At the r2SCAN level, the Mössbauer signal from 197Au nuclei in Cu2AgAu2Ga2 in C2/m shows a nuclear quadrupole splitting of Au of 0.98 mm/s, a Vzz at the Au nucleus of 8.22 ×10²¹ V/m² and a gold electric field gradient (EFG) asymmetry parameter of 0.90.
At the r2SCAN level, the Mössbauer signal from 197Au nuclei in Y3Pd2Au in P4/mmm shows a nuclear quadrupole splitting of Au of 0.05 mm/s, a Vzz at the Au nucleus of 0.43 ×10²¹ V/m² and a gold electric field gradient (EFG) asymmetry parameter of 0.00.
At the r2SCAN level, the Mössbauer signal from 193Ir nuclei in SrIrSn2 in P21/m shows a nuclear quadrupole splitting of Ir of 0.71 mm/s, a Vzz at the Ir nucleus of 4.13 ×10²¹ V/m² and an iridium electric field gradient (EFG) asymmetry parameter of 0.85.
At the r2SCAN level, the Mössbauer signal from 193Ir nuclei in SrIrGe in P63/mmc shows a nuclear quadrupole splitting of Ir of 2.05 mm/s, a Vzz at the Ir nucleus of 13.3 ×10²¹ V/m² and an iridium electric field gradient (EFG) asymmetry parameter of 0.00.
At the r2SCAN level, the Mössbauer signal from 193Ir nuclei in Ca2Ir in I4/mcm shows a nuclear quadrupole splitting of Ir of -4.37 mm/s, a Vzz at the Ir nucleus of -28.3 ×10²¹ V/m² and an iridium electric field gradient (EFG) asymmetry parameter of 0.00.
At the r2SCAN level, the Mössbauer signal from 193Ir nuclei in LaIrPtAl2 in P4/nmm shows a nuclear quadrupole splitting of Ir of 4.28 mm/s, a Vzz at the Ir nucleus of 27.7 ×10²¹ V/m² and an iridium electric field gradient (EFG) asymmetry parameter of 0.00.
According to r2SCAN, the Mössbauer signal from 197Au nuclei in Ba3AuIn2 in C2/c has a nuclear quadrupole splitting of Au of -4.13 mm/s, a Vzz at the Au nucleus of -38.6 ×10²¹ V/m² and a gold electric field gradient (EFG) asymmetry parameter of 0.22.
According to r2SCAN, the Mössbauer signal from 193Ir nuclei in Sc2IrAl in P4/mmm has a nuclear quadrupole splitting of Ir of -1.43 mm/s, a Vzz at the Ir nucleus of -9.30 ×10²¹ V/m² and an iridium electric field gradient (EFG) asymmetry parameter of 0.00.
According to r2SCAN, the Mössbauer signal from 197Au nuclei in ErAu4 in I4/m has a nuclear quadrupole splitting of Au of -0.92 mm/s, a Vzz at the Au nucleus of -8.13 ×10²¹ V/m² and a gold electric field gradient (EFG) asymmetry parameter of 0.64.
At the r2SCAN level, the Mössbauer signal from 197Au nuclei in AuRhSnSe3 in Cmcm shows a nuclear quadrupole splitting of Au of -3.35 mm/s, a Vzz at the Au nucleus of -31.2 ×10²¹ V/m² and a gold electric field gradient (EFG) asymmetry parameter of 0.28.
According to r2SCAN, the Mössbauer signal from 193Ir nuclei in La8CoNiIr2 in Cmmm has a nuclear quadrupole splitting of Ir of -4.24 mm/s, a Vzz at the Ir nucleus of -27.0 ×10²¹ V/m² and an iridium electric field gradient (EFG) asymmetry parameter of 0.34.
At the r2SCAN+rVV10 level, the Mössbauer signal from 197Au nuclei in Ba3NiAu in C2/m shows a nuclear quadrupole splitting of Au of 0.86 mm/s, a Vzz at the Au nucleus of 8.05 ×10²¹ V/m² and a gold electric field gradient (EFG) asymmetry parameter of 0.24.
At the r2SCAN+rVV10 level, the Mössbauer signal from 193Ir nuclei in La8Ir3Te4Se in R-3m shows a nuclear quadrupole splitting of Ir of -1.39 mm/s, a Vzz at the Ir nucleus of -8.74 ×10²¹ V/m² and an iridium electric field gradient (EFG) asymmetry parameter of 0.43.
According to r2SCAN, the Mössbauer signal from 193Ir nuclei in Ir2Cu3Zn4 in C2/m has a nuclear quadrupole splitting of Ir of -1.65 mm/s, a Vzz at the Ir nucleus of -9.75 ×10²¹ V/m² and an iridium electric field gradient (EFG) asymmetry parameter of 0.77.
At the r2SCAN level, the Mössbauer signal from 193Ir nuclei in WRuRhIr in Pmmm shows a nuclear quadrupole splitting of Ir of 0.60 mm/s, a Vzz at the Ir nucleus of 3.81 ×10²¹ V/m² and an iridium electric field gradient (EFG) asymmetry parameter of 0.34.
According to r2SCAN, the 193Ir Mössbauer spectrum of LaIr2PdAl4 in R-3m has a nuclear quadrupole splitting of Ir of 0.46 mm/s, a Vzz at the Ir nucleus of 3.00 ×10²¹ V/m² and an iridium electric field gradient (EFG) asymmetry parameter of 0.00.
According to r2SCAN, the Mössbauer signal from 197Au nuclei in MnAu3Zn5 in P63/mcm has a nuclear quadrupole splitting of Au of -1.54 mm/s.
At the r2SCAN level, the Mössbauer signal from 197Au nuclei in Y4AuSe2S in P2/m shows a nuclear quadrupole splitting of Au of 3.14 mm/s, a Vzz at the Au nucleus of 27.2 ×10²¹ V/m² and a gold electric field gradient (EFG) asymmetry parameter of 0.75.
At the r2SCAN level, the Mössbauer signal from 193Ir nuclei in Ag3IrBr2F6 in C2/m shows a nuclear quadrupole splitting of Ir of 4.48 mm/s, a Vzz at the Ir nucleus of 27.7 ×10²¹ V/m² and an iridium electric field gradient (EFG) asymmetry parameter of 0.56.
At the r2SCAN level, the 193Ir Mössbauer spectrum of Mg2IrIn3 in P63/mmc shows a nuclear quadrupole splitting of Ir of -1.21 mm/s, a Vzz at the Ir nucleus of -7.86 ×10²¹ V/m² and an iridium electric field gradient (EFG) asymmetry parameter of 0.00.
At the r2SCAN level, the 197Au Mössbauer spectrum of Cu13Au2 in P-1 shows a nuclear quadrupole splitting of Au of 0.28 mm/s, a Vzz at the Au nucleus of 2.47 ×10²¹ V/m² and a gold electric field gradient (EFG) asymmetry parameter of 0.65.
At the r2SCAN level, the Mössbauer signal from 197Au nuclei in Mg3Ag3AuZn2 in P-62m shows a nuclear quadrupole splitting of Au of 0.76 mm/s, a Vzz at the Au nucleus of 7.14 ×10²¹ V/m² and a gold electric field gradient (EFG) asymmetry parameter of 0.00.
According to r2SCAN, the Mössbauer signal from 193Ir nuclei in TiFeNiIr in Pmmm has a nuclear quadrupole splitting of Ir of -2.06 mm/s, a Vzz at the Ir nucleus of -13.3 ×10²¹ V/m² and an iridium electric field gradient (EFG) asymmetry parameter of 0.13.
According to r2SCAN, the Mössbauer signal from 193Ir nuclei in Sr2IrPtIn4 in Amm2 has a nuclear quadrupole splitting of Ir of 2.38 mm/s, a Vzz at the Ir nucleus of 15.4 ×10²¹ V/m² and an iridium electric field gradient (EFG) asymmetry parameter of 0.03.